We ran DFT (r2SCAN) on a pair made of a La-for-Zr substitution and an O monovacancy in zircon (ZrSiO4) (most stable geometry for each charge state) (remark: not checked against measurements) and found that its lowest principal value of the force dipole tensor at defect charge q = -1, Fermi level at the top of the valence band (positive when it dilates the crystal) is 12.3 eV, its intermediate principal component of the defect elastic dipole in charge state -1, Fermi energy at the valence-band maximum, positive for a defect that expands the host is 18.9 eV and its largest principal value of the elastic dipole tensor in charge state -1 with the Fermi level at the VBM (positive for lattice expansion) is 20.3 eV.
We ran HSEsol on Y on Al's site next to Zn on Al's site in alpha-Al2O3 (R-3c) (in its lowest form at each charge) (remark: not checked against measurements) and found that its lowest principal value of the force dipole tensor at defect charge q = -1, Fermi level at the top of the valence band (positive when it dilates the crystal) is 19.4 eV, its intermediate principal component of the defect elastic dipole in charge state -1, Fermi energy at the valence-band maximum, positive for a defect that expands the host is 34.9 eV and its largest principal value of the elastic dipole tensor in charge state -1 with the Fermi level at the VBM (positive for lattice expansion) is 39.1 eV.
When a pair made of a Ta-for-Hf substitution and an O self-interstitial in ordered Hf0.5Zr0.5O2 (Pc, monoclinic) (ordered alloy, lowest-energy configuration for each charge state) is calculated with DFT (r2SCAN) (remark: the supercell may bias an open shell's anisotropy; not checked against measurements), the lowest principal value of the force dipole tensor at defect charge q = -2, Fermi level at the top of the valence band (positive when it dilates the crystal) is 1.0 eV, the intermediate principal component of the defect elastic dipole in charge state -2, Fermi energy at the valence-band maximum, positive for a defect that expands the host is 5.4 eV and the largest principal value of the elastic dipole tensor in charge state -2 with the Fermi level at the VBM (positive for lattice expansion) is 18.2 eV.
When a pair made of a Si-for-B substitution and a Si-for-B substitution in c-BN (most stable geometry for each charge state) is calculated with hybrid DFT (HSE06) (remark: not checked against measurements), the lowest principal value of the force dipole tensor at defect charge q = +1, Fermi level at the top of the valence band (positive when it dilates the crystal) is 28.1 eV, the intermediate principal component of the defect elastic dipole in charge state +1, Fermi energy at the valence-band maximum, positive for a defect that expands the host is 37.4 eV and the largest principal value of the elastic dipole tensor in charge state +1 with the Fermi level at the VBM (positive for lattice expansion) is 38.9 eV.
We ran hybrid DFT (HSE06) on a pair made of a Zr-for-Y substitution and a Zr-for-Y substitution in C-type Y2O3 (most stable geometry for each charge state) (remark: not checked against measurements) and found that its P_min (q = 0), lowest principal value of the elastic dipole tensor Pij (P > 0 for expansion) is -12.4 eV, its median of the three elastic dipole tensor eigenvalues for the defect with charge 0 (positive when the crystal tends to expand) is -7.0 eV and its maximum eigenvalue of the elastic dipole tensor Pij for q = 0 (positive = expansive) is -6.1 eV.
When Mg on Si's site next to interstitial C in 4H-SiC (P63mc) (in its lowest form at each charge) is calculated with DFT (r2SCAN) (remark: not checked against measurements), the lowest principal value of the force dipole tensor at defect charge q = -2, Fermi level at the top of the valence band (positive when it dilates the crystal) is 14.8 eV, the intermediate principal component of the defect elastic dipole in charge state -2, Fermi energy at the valence-band maximum, positive for a defect that expands the host is 28.8 eV and the largest principal value of the elastic dipole tensor in charge state -2 with the Fermi level at the VBM (positive for lattice expansion) is 34.4 eV.
When a pair made of an In substitutional and a S substitutional in Si-I (most stable geometry for each charge state) is calculated with DD-r2SCAN, the P_min (q = 0), lowest principal value of the elastic dipole tensor Pij (P > 0 for expansion) is 2.7 eV, the median of the three elastic dipole tensor eigenvalues for the defect with charge 0 (positive when the crystal tends to expand) is 7.8 eV and the maximum eigenvalue of the elastic dipole tensor Pij for q = 0 (positive = expansive) is 7.8 eV.
When a pair made of a N-for-O substitution and H in an interstitial position in hafnon (HfSiO4) (most stable geometry for each charge state) is calculated with DFT (r2SCAN) (remark: not checked against measurements), the P_min (q = 0), lowest principal value of the elastic dipole tensor Pij (P > 0 for expansion) is 2.5 eV, the median of the three elastic dipole tensor eigenvalues for the defect with charge 0 (positive when the crystal tends to expand) is 4.0 eV and the maximum eigenvalue of the elastic dipole tensor Pij for q = 0 (positive = expansive) is 7.2 eV.
When a pair made of a B-for-Mg substitution and a Li-for-Mg substitution in rock-salt MgO (most stable geometry for each charge state) is calculated with DFT (r2SCAN) (remark: not checked against measurements), the P_min (q = 0), lowest principal value of the elastic dipole tensor Pij (P > 0 for expansion) is -3.2 eV, the median of the three elastic dipole tensor eigenvalues for the defect with charge 0 (positive when the crystal tends to expand) is -1.0 eV and the maximum eigenvalue of the elastic dipole tensor Pij for q = 0 (positive = expansive) is 5.5 eV.
We ran HSEsol on a pair made of a Mg-for-Ga substitution and a Sn-for-Ga substitution in β-Ga2O3 (most stable geometry for each charge state) (remark: the supercell may bias an open shell's anisotropy; not checked against measurements) and found that its lowest principal value of the force dipole tensor at defect charge q = +1, Fermi level at the top of the valence band (positive when it dilates the crystal) is 8.7 eV, its intermediate principal component of the defect elastic dipole in charge state +1, Fermi energy at the valence-band maximum, positive for a defect that expands the host is 12.4 eV and its largest principal value of the elastic dipole tensor in charge state +1 with the Fermi level at the VBM (positive for lattice expansion) is 14.0 eV.
When a Mn-for-B substitution in zinc-blende BAs (most stable geometry for each charge state) is calculated with DFT (r2SCAN) (remark: not checked against measurements), the P_min (q = 0), lowest principal value of the elastic dipole tensor Pij (P > 0 for expansion) is 8.2 eV, the median of the three elastic dipole tensor eigenvalues for the defect with charge 0 (positive when the crystal tends to expand) is 17.2 eV and the maximum eigenvalue of the elastic dipole tensor Pij for q = 0 (positive = expansive) is 17.2 eV.
When a pair made of a Fe-for-Ga substitution and a P-for-N substitution in alpha-GaN (most stable geometry for each charge state) is calculated with DD-r2SCAN (remark: not checked against measurements), the lowest principal value of the force dipole tensor at defect charge q = +1, Fermi level at the top of the valence band (positive when it dilates the crystal) is 8.5 eV, the intermediate principal component of the defect elastic dipole in charge state +1, Fermi energy at the valence-band maximum, positive for a defect that expands the host is 21.7 eV and the largest principal value of the elastic dipole tensor in charge state +1 with the Fermi level at the VBM (positive for lattice expansion) is 21.7 eV.
When a pair made of a C-for-O substitution and a Mg-for-Si substitution in low quartz (SiO2) (most stable geometry for each charge state) is calculated with hybrid DFT (HSE06) (remark: depends on the cell's size; the supercell may bias an open shell's anisotropy; not checked against measurements), the lowest principal value of the force dipole tensor at defect charge q = +1, Fermi level at the top of the valence band (positive when it dilates the crystal) is -24.5 eV, the intermediate principal component of the defect elastic dipole in charge state +1, Fermi energy at the valence-band maximum, positive for a defect that expands the host is -15.0 eV and the largest principal value of the elastic dipole tensor in charge state +1 with the Fermi level at the VBM (positive for lattice expansion) is 13.0 eV.
When C in an interstitial position in ZB InP (minimum-energy geometry along the jump path) is calculated with DFT (PBEsol) (remark: the same calculation in r2SCAN missed its lab check), the P_min (q = 0), lowest principal value of the elastic dipole tensor Pij (P > 0 for expansion) is 2.3 eV, the median of the three elastic dipole tensor eigenvalues for the defect with charge 0 (positive when the crystal tends to expand) is 6.5 eV and the maximum eigenvalue of the elastic dipole tensor Pij for q = 0 (positive = expansive) is 9.7 eV.
We ran DD-r2SCAN on a pair made of a Li-for-Be substitution and H in an interstitial position in wurtzite BeO (P63mc, hexagonal) (most stable geometry for each charge state) (remark: not checked against measurements) and found that its lowest principal value of the force dipole tensor at defect charge q = +1, Fermi level at the top of the valence band (positive when it dilates the crystal) is 6.9 eV, its intermediate principal component of the defect elastic dipole in charge state +1, Fermi energy at the valence-band maximum, positive for a defect that expands the host is 8.2 eV and its largest principal value of the elastic dipole tensor in charge state +1 with the Fermi level at the VBM (positive for lattice expansion) is 16.4 eV.
When a pair made of a Na-for-Ca substitution and H in an interstitial position in fluorite CaF2 (most stable geometry for each charge state) is calculated with hybrid DFT (HSE06) (remark: the supercell may bias an open shell's anisotropy; not checked against measurements), the lowest principal value of the force dipole tensor at defect charge q = +1, Fermi level at the top of the valence band (positive when it dilates the crystal) is -1.4 eV, the intermediate principal component of the defect elastic dipole in charge state +1, Fermi energy at the valence-band maximum, positive for a defect that expands the host is 5.0 eV and the largest principal value of the elastic dipole tensor in charge state +1 with the Fermi level at the VBM (positive for lattice expansion) is 8.6 eV.
We ran DD-r2SCAN on a pair made of a Ca-for-Hf substitution and a F-for-O substitution in m-HfO2 (most stable geometry for each charge state) (remark: not checked against measurements) and found that its lowest principal value of the force dipole tensor at defect charge q = -1, Fermi level at the top of the valence band (positive when it dilates the crystal) is 7.1 eV, its intermediate principal component of the defect elastic dipole in charge state -1, Fermi energy at the valence-band maximum, positive for a defect that expands the host is 8.7 eV and its largest principal value of the elastic dipole tensor in charge state -1 with the Fermi level at the VBM (positive for lattice expansion) is 15.4 eV.
We ran DFT (r2SCAN) on a pair made of a Ti-for-Al substitution and an Y-for-Al substitution in wurtzite AlN (most stable geometry for each charge state) (remark: not checked against measurements) and found that its lowest principal value of the force dipole tensor at defect charge q = -1, Fermi level at the top of the valence band (positive when it dilates the crystal) is 7.1 eV, its intermediate principal component of the defect elastic dipole in charge state -1, Fermi energy at the valence-band maximum, positive for a defect that expands the host is 34.4 eV and its largest principal value of the elastic dipole tensor in charge state -1 with the Fermi level at the VBM (positive for lattice expansion) is 34.7 eV.
We ran DD-r2SCAN on a pair made of a Mg-for-Sc substitution and an O monovacancy in cubic Sc2O3 (Ia-3, cubic) (most stable geometry for each charge state) (remark: the supercell may bias an open shell's anisotropy; not checked against measurements) and found that its P_min (q = 0), lowest principal value of the elastic dipole tensor Pij (P > 0 for expansion) is -3.3 eV, its median of the three elastic dipole tensor eigenvalues for the defect with charge 0 (positive when the crystal tends to expand) is -2.0 eV and its maximum eigenvalue of the elastic dipole tensor Pij for q = 0 (positive = expansive) is -0.4 eV.
When C on N's site next to C on N's site in β-Si3N4 (P63/m) (in its lowest form at each charge) is calculated with DD-r2SCAN (remark: the pair may not be bound; not checked against measurements), the lowest principal value of the force dipole tensor at defect charge q = -2, Fermi level at the top of the valence band (positive when it dilates the crystal) is 1.7 eV, the intermediate principal component of the defect elastic dipole in charge state -2, Fermi energy at the valence-band maximum, positive for a defect that expands the host is 18.1 eV and the largest principal value of the elastic dipole tensor in charge state -2 with the Fermi level at the VBM (positive for lattice expansion) is 19.1 eV.
When a pair made of a Ga-for-In substitution and a Si-for-In substitution in bixbyite In2O3 (Ia-3, cubic) (most stable geometry for each charge state) is calculated with hybrid DFT (HSE06) (remark: not checked against measurements), the lowest principal value of the force dipole tensor at defect charge q = +1, Fermi level at the top of the valence band (positive when it dilates the crystal) is -21.9 eV, the intermediate principal component of the defect elastic dipole in charge state +1, Fermi energy at the valence-band maximum, positive for a defect that expands the host is -21.1 eV and the largest principal value of the elastic dipole tensor in charge state +1 with the Fermi level at the VBM (positive for lattice expansion) is -10.9 eV.
When a Hf-for-Al substitution in rhombohedral perovskite LaAlO3 (most stable geometry for each charge state) is calculated with DD-r2SCAN (remark: rough, as the host's stress is far from linear; not checked against measurements), the lowest principal value of the force dipole tensor at defect charge q = +1, Fermi level at the top of the valence band (positive when it dilates the crystal) is 19.5 eV, the intermediate principal component of the defect elastic dipole in charge state +1, Fermi energy at the valence-band maximum, positive for a defect that expands the host is 21.8 eV and the largest principal value of the elastic dipole tensor in charge state +1 with the Fermi level at the VBM (positive for lattice expansion) is 21.8 eV.
We ran DFT (r2SCAN) on Y on Zr's site next to Y on Zr's site in monoclinic ZrO2 (P21/c) (in its lowest form at each charge) (remark: the pair may not be bound; not checked against measurements) and found that its lowest principal value of the force dipole tensor at defect charge q = -2, Fermi level at the top of the valence band (positive when it dilates the crystal) is 11.9 eV, its intermediate principal component of the defect elastic dipole in charge state -2, Fermi energy at the valence-band maximum, positive for a defect that expands the host is 17.2 eV and its largest principal value of the elastic dipole tensor in charge state -2 with the Fermi level at the VBM (positive for lattice expansion) is 23.0 eV.
We ran DD-r2SCAN on a pair made of a Si-for-Sb substitution and H in an interstitial position in GaSb-I (most stable geometry for each charge state) (remark: not checked against measurements) and found that its P_min (q = 0), lowest principal value of the elastic dipole tensor Pij (P > 0 for expansion) is -1.8 eV, its median of the three elastic dipole tensor eigenvalues for the defect with charge 0 (positive when the crystal tends to expand) is -1.8 eV and its maximum eigenvalue of the elastic dipole tensor Pij for q = 0 (positive = expansive) is 0.9 eV.
When a Cu-for-Cd substitution in zinc-blende CdTe (most stable geometry for each charge state) is calculated with hybrid DFT (HSE06) (remark: not checked against measurements), the P_min (q = 0), lowest principal value of the elastic dipole tensor Pij (P > 0 for expansion) is -7.0 eV, the median of the three elastic dipole tensor eigenvalues for the defect with charge 0 (positive when the crystal tends to expand) is -4.4 eV and the maximum eigenvalue of the elastic dipole tensor Pij for q = 0 (positive = expansive) is -4.4 eV.
When a pair made of a Ga antisite on the As site and a Si-for-As substitution in zinc-blende GaAs (most stable geometry for each charge state) is calculated with hybrid DFT (HSE06), the lowest principal value of the force dipole tensor at defect charge q = -1, Fermi level at the top of the valence band (positive when it dilates the crystal) is -2.9 eV, the intermediate principal component of the defect elastic dipole in charge state -1, Fermi energy at the valence-band maximum, positive for a defect that expands the host is 5.9 eV and the largest principal value of the elastic dipole tensor in charge state -1 with the Fermi level at the VBM (positive for lattice expansion) is 6.4 eV.
We ran hybrid DFT (HSE06) on a pair made of a Cl-for-O substitution and a Zn-for-Cu substitution in Cu2O (Pn-3m, cubic) (most stable geometry for each charge state) (remark: the supercell may bias an open shell's anisotropy; not checked against measurements) and found that its lowest principal value of the force dipole tensor at defect charge q = +1, Fermi level at the top of the valence band (positive when it dilates the crystal) is 13.7 eV, its intermediate principal component of the defect elastic dipole in charge state +1, Fermi energy at the valence-band maximum, positive for a defect that expands the host is 15.0 eV and its largest principal value of the elastic dipole tensor in charge state +1 with the Fermi level at the VBM (positive for lattice expansion) is 17.1 eV.
We ran hybrid DFT (HSE06) on a pair made of a Si substitutional and a C self-interstitial in diamond (C) (most stable geometry for each charge state) and found that its lowest principal value of the force dipole tensor at defect charge q = +1, Fermi level at the top of the valence band (positive when it dilates the crystal) is 37.1 eV, its intermediate principal component of the defect elastic dipole in charge state +1, Fermi energy at the valence-band maximum, positive for a defect that expands the host is 47.2 eV and its largest principal value of the elastic dipole tensor in charge state +1 with the Fermi level at the VBM (positive for lattice expansion) is 82.4 eV.
We ran DD-r2SCAN on a pair made of a Hf-for-La substitution and a Sr-for-La substitution in A-La2O3 (most stable geometry for each charge state) (remark: not checked against measurements) and found that its P_min (q = 0), lowest principal value of the elastic dipole tensor Pij (P > 0 for expansion) is -6.5 eV, its median of the three elastic dipole tensor eigenvalues for the defect with charge 0 (positive when the crystal tends to expand) is -5.1 eV and its maximum eigenvalue of the elastic dipole tensor Pij for q = 0 (positive = expansive) is 1.8 eV.